Computed values

tetragonal Cu2HgSiTe4(001) on trigonal BaMg2P2(10-11) was studied in r²SCAN+rVV10 with HSE06 band edges, where its band offset VBM(film) − VBM(substrate) equals 0.21 eV and its band offset CBM(film) − CBM(substrate) equals -0.85 eV.